First-principles data

| Formula | Space group | Case | Method | Result | observed |
|---|---|---|---|---|---|
| Ga3Si5P2 | I-4m2 | - | r2SCAN | density 3.33 g/cm³; energy above competing phases 53 meV/atom; cohesive energy 4.02 eV/atom; states at Fermi level 0.10 per eV per atom | - |
| Pd5CdAs | P4/mmm | - | r2SCAN+rVV10 | density 10.72 g/cm³; cohesive energy 4.22 eV/atom; states at Fermi level 0.302 per eV per atom | - |
| Pb3(CN2)S2 | Cmc2_1 | - | r2SCAN+rVV10 | density 7.07 g/cm³; energy above competing phases 61 meV/atom; cohesive energy 4.38 eV/atom | - |
| RbAuP | Cmce | - | r2SCAN | density 6.04 g/cm³; energy above competing phases -27 meV/atom; cohesive energy 3.09 eV/atom | - |
| ZrCuSi | Pnma | - | r2SCAN | density 6.56 g/cm³; energy above competing phases -33 meV/atom; cohesive energy 5.46 eV/atom; states at Fermi level 0.39 per eV per atom | - |
| TiTe | P4/nmm | - | PBEsol | density 6.79 g/cm³; states at Fermi level 0.57 per eV per atom | - |
| HgSbF4 | P1 | - | r2SCAN | density 5.67 g/cm³; cohesive energy 3.16 eV/atom | - |
| Ti2MoPt | Fm-3m | - | r2SCAN | density 10.48 g/cm³; energy above competing phases -72 meV/atom; cohesive energy 5.87 eV/atom; states at Fermi level 0.35 per eV per atom | - |
| CaCo2Si2 | I4/mmm | - | r2SCAN | density 4.81 g/cm³; energy above competing phases -48 meV/atom; cohesive energy 4.72 eV/atom; states at Fermi level 0.32 per eV per atom | - |
| Zr3TcOs2 | P-3m1 | - | r2SCAN | density 11.88 g/cm³; energy above competing phases -4 meV/atom; cohesive energy 7.19 eV/atom; states at Fermi level 0.31 per eV per atom | - |
| Tl5(HPO3)(PO4) | P1 | - | r2SCAN+rVV10 | density 7.08 g/cm³; energy above competing phases 55 meV/atom; cohesive energy 4.27 eV/atom | - |
| Ra2SrCl6 | P-62m | - | r2SCAN+rVV10 | density 4.84 g/cm³; energy above competing phases -1 meV/atom; cohesive energy 4.42 eV/atom | - |
| KZr3C2O2 | P3m1 | - | PBEsol | density 5.67 g/cm³; states at Fermi level 0.12 per eV per atom | - |
| Li6SiSb | P4/mmm | - | r2SCAN | density 2.48 g/cm³; energy above competing phases 51 meV/atom; cohesive energy 2.54 eV/atom; states at Fermi level 0.26 per eV per atom | - |
| InTe | P63/mmc | - | LDA | density 5.95 g/cm³ | InTe (tetragonal, I4/mcm): density = 6.29 g/cm³ |
| InBO3 | Pnnm | - | r2SCAN | density 5.12 g/cm³; energy above competing phases 81 meV/atom; cohesive energy 5.63 eV/atom | - |
| MgTeO4 | Cmmm | - | r2SCAN | density 5.38 g/cm³; energy above competing phases 21 meV/atom; cohesive energy 4.31 eV/atom | - |
| KMoAsO6 | Ima2 | no spin | r2SCAN | density 4.16 g/cm³; cohesive energy 4.75 eV/atom | - |
| Rb2SeBr6 | Fm-3m | - | r2SCAN+rVV10 | density 4.23 g/cm³; energy above competing phases -87 meV/atom; cohesive energy 2.53 eV/atom | - |
| LaAuBi2 | P4/nmm | - | r2SCAN+rVV10 | density 11.32 g/cm³; energy above competing phases 54 meV/atom; cohesive energy 4.02 eV/atom; states at Fermi level 0.37 per eV per atom | - |
| CaHBr | P4/nmm | - | rev-vdW-DF2 | density 3.47 g/cm³; energy above competing phases -40 meV/atom | density = 3.38 g/cm³ (PbClF type, 298 K) |
| Cs2SnI6 | Fm-3m | - | r2SCAN | density 4.59 g/cm³; energy above competing phases -43 meV/atom; cohesive energy 2.43 eV/atom | - |
| K3BP2 | C2/c | - | r2SCAN+rVV10 | density 1.85 g/cm³; cohesive energy 3.18 eV/atom | K3BP2 (monoclinic): density = 1.802 g/cm³ (single crystal, X-ray density) |
| LiRh6Be3Si | P-6m2 | - | r2SCAN | density 8.01 g/cm³; cohesive energy 4.88 eV/atom; states at Fermi level 0.709 per eV per atom | - |